DFT results

According to r2SCAN-D4/SMD//B3LYP-D4, the Si–O bond-breaking reaction of SiH2(SiH3)-OH (a cluster representing silicon) with H3PO4 in water (3 extra explicit H2O, [etchant] = 1 M, associative pathway) (remark: this method missed its lab check; no saddle was found, so a constrained structure stands in for it) has a ΔG(isolated reactants → transition state 2) for cleavage of the Si–O bond at 25 °C of 34.9 kJ/mol.
According to LC-ωPBE-D3(BJ)/SMD//B3LYP-D4, aqueous-phase water attack on the phosphosilicate glass (PSG) model cluster PO(OH)2-OSi(OH)3 with rupture of the P–O bond (neat H₂O, associative path, 3 added explicit H₂O) (remark: this method missed its lab check; in ωB97M-V/SMD it lies below a neighboring minimum, so is no barrier from that side) has a Gibbs free energy change from the isolated reactants to the second transition state (hydrogen transfer) at 25 °C of 90.6 kJ/mol.
At the ωB97M-V/SMD//B3LYP-D4 level, the aqueous cleavage of the Sn-O bond of Sn(OH)3-OIn(OH)2(H2O) (a cluster model of an oxide of In, Ga, Zn or Sn, such as IGZO or ITO) by H2O2 (keeping its O-O bond) (1 M etchant, 3 more waters treated explicitly, bond from the metal to the incoming group forms first) (remark: this method missed its lab check; in ωB97M-V/SMD it lies below a neighboring minimum, so is no barrier from that side; includes the metal's uptake of water; the metal may hold too few waters; forms with a further bridge, which can be much lower, were left out) shows a Gibbs free energy change from the isolated reactants to the second transition state (hydrogen transfer) at 25 °C of -88.9 kJ/mol.
According to PBE0-D3(BJ)/SMD//B3LYP-D4, Si-Ge bond breaking by OH⁻(aq) in SiGe modeled as a Si(GeH3)(OH)2-GeH3 cluster (3 extra explicit H2O, [etchant] = 1 M, associative pathway) (remark: this method missed its lab check; in ωB97M-V/SMD it lies below a neighboring minimum, so is no barrier from that side) has a ΔG(isolated reactants → transition state 2) for cleavage of the Si–Ge bond at 25 °C of 0.7 kJ/mol.
At the ωB97M-V/SMD//B3LYP-D4 level, hydrolytic cleavage of the silicon–oxygen bond of the SiO2 model compound Si(OSiH3)2F-OSiH3 facilitated by aqueous H3PO4 (3 extra explicit H2O, [etchant] = 1 M, associative pathway) (remark: this method missed its lab check; in ωB97M-V/SMD it lies below a neighboring minimum, so is no barrier from that side) shows a Gibbs free energy change from the isolated reactants to the second transition state (hydrogen transfer) at 25 °C of 57.0 kJ/mol, a ΔG(TS3, H transfer) vs. separated reactants at 25 °C of 61.9 kJ/mol and a Gibbs free energy of the fourth transition state (Si-O bond cleavage) relative to the separated reactants at 25 °C of 57.7 kJ/mol.
According to ωB97M-V/SMD//B3LYP-D4, the aqueous cleavage of the Ge-Si bond of GeH(SiH3)F-SiH3 (a cluster model of SiGe) by F⁻ (3 further explicit waters, etchant at 1 mol/L, associative path) (remark: this method missed its lab check; no saddle was found, so a constrained structure stands in for it) has a Gibbs energy of the second transition state relative to the separated reactants (Ge-O forms and Ge-Si breaks, 25 °C) of 140.8 kJ/mol.
At the ωB97M-V/C-PCM//B3LYP-D4 level, the rupture of the Hf–O linkage of HfF3–OSi(OH)3 (a molecular model of hafnium silicate) on reaction with HF in water (1 M etchant, 3 more waters treated explicitly, bond from the metal to the incoming group forms first) (remark: this method missed its lab check; in ωB97M-V/SMD it lies below a neighboring minimum, so is no barrier from that side; includes the metal's uptake of water; the metal may hold too few waters; forms with a further bridge, which can be much lower, were left out) shows a Gibbs free energy change from the isolated reactants to the second transition state (hydrogen transfer) at 25 °C of -80.5 kJ/mol and a ΔG(TS3, H transfer) vs. separated reactants at 25 °C of -113.9 kJ/mol.
At the PBE0-D3(BJ)/SMD//B3LYP-D4 level, the aqueous cleavage of the B-O bond of B(OH)2-OSi(OH)3 (a cluster model of borosilicate glass) by water (helped by acetic acid) (3 extra explicit H2O, [etchant] = 1 M, associative pathway) (remark: this method missed its lab check; in ωB97M-V/SMD it lies below a neighboring minimum, so is no barrier from that side) shows a Gibbs energy ΔG at 25 °C of transition state 2 (2 hydrogen transfers) referenced to infinitely separated reactants of 32.2 kJ/mol.
At the LC-ωPBE-D3(BJ)/SMD//B3LYP-D4 level, the wet-etch step in which HF in water breaks the Sn-O bond of the SnO2 cluster model Sn(OH)2F-OSn(OH)3 (1 M etchant, 3 more waters treated explicitly, bond from the metal to the incoming group forms first) (remark: this method missed its lab check; no saddle was found, so a constrained structure stands in for it; includes the metal's uptake of water; the metal may hold too few waters; forms with a further bridge, which can be much lower, were left out) shows a ΔG(isolated reactants → transition state 2) for cleavage of the Sn–O bond at 25 °C of -54.2 kJ/mol.
According to PBE0-D3(BJ)/SMD//B3LYP-D4, the aqueous cleavage of the Si-Si bond of Si(OH)-Si at a corner of a ten-atom cage cut from silicon and capped with H, as on a (111) face (a cluster model of silicon) by F⁻ (3 extra explicit H2O, [etchant] = 1 M, associative pathway) (remark: this method missed its lab check; no saddle was found, so a constrained structure stands in for it) has a G(TS2) − G(separated reactants) for the Si–Si bond-breaking step at 25 °C of 66.9 kJ/mol.
At the PBE0-D3(BJ)/SMD//B3LYP-D4 level, the aqueous cleavage of the Ge-F bond of Ge(OH)3-F by H2O2 (keeping its O-O bond) (3 further explicit waters, etchant at 1 mol/L, associative path) (remark: this method missed its lab check; in ωB97M-V/SMD it lies below a neighboring minimum, so is no barrier from that side) shows a Gibbs free energy change from the isolated reactants to the second transition state (hydrogen transfer) at 25 °C of 25.1 kJ/mol.
According to PBE0-D3(BJ)/SMD//B3LYP-D4, the aqueous cleavage of the Si-N bond of Si(NHSiH3)2F-NHSiH3 (a cluster model of silicon nitride) by HO2⁻ (keeping its O-O bond) (3 further explicit waters, etchant at 1 mol/L, associative path) (remark: this method missed its lab check; in ωB97M-V/SMD it lies below a neighboring minimum, so is no barrier from that side) has a Gibbs free energy change from the isolated reactants to the second transition state (hydrogen transfer) at 25 °C of 19.1 kJ/mol.
At the DLPNO-CCSD(T)/CBS//B3LYP-D4 plus ωB97M-V/SMD solvation level, the acid hydrolysis of the Si-O bond in the silicon oxynitride cluster model Si(NH2)(OH)2-OSiH3 by aqueous H3O⁺ (3 extra explicit H2O, [etchant] = 1 M, associative pathway) (remark: this method missed its lab check; in ωB97M-V/SMD it lies below a neighboring minimum, so is no barrier from that side) shows a Gibbs free energy change from the isolated reactants to the second transition state (hydrogen transfer) at 25 °C of 5.3 kJ/mol.
At the PBE0-D3(BJ)/SMD//B3LYP-D4 level, the aqueous cleavage of the Si-O bond of Si(OH)-O at a corner of the cage Si4O6, whose other corners bear H (a cluster model of SiO2) by water (3 further explicit waters, in pure water, associative path) (remark: this method missed its lab check; in ωB97M-V/SMD it lies below a neighboring minimum, so is no barrier from that side) shows a Gibbs free energy change from the isolated reactants to the second transition state (hydrogen transfer) at 25 °C of 34.9 kJ/mol.
According to ωB97M-V/SMD//B3LYP-D4, H3PO4-assisted hydrolysis of the Si–N bond in the silicon nitride cluster model Si(NHSiH3)(NH2)2-NH2 in aqueous solution (3 extra explicit H2O, [etchant] = 1 M, associative pathway) (remark: this method missed its lab check; in ωB97M-V/SMD it lies below a neighboring minimum, so is no barrier from that side) has a Gibbs energy ΔG at 25 °C of transition state 2 (2 hydrogen transfers) referenced to infinitely separated reactants of -20.0 kJ/mol.
According to DLPNO-CCSD(T)/CBS//B3LYP-D4 plus ωB97M-V/SMD solvation, aqueous-phase Si–O bond cleavage by H2O in a Si(OSiH3)2(CH3)-OSiH3 cluster model of low-k organosilicate glass (neat H₂O, associative path, 3 added explicit H₂O) (remark: this method missed its lab check; in ωB97M-V/SMD it lies below a neighboring minimum, so is no barrier from that side) has a Gibbs free energy change from the isolated reactants to the second transition state (hydrogen transfer) at 25 °C of 117.7 kJ/mol.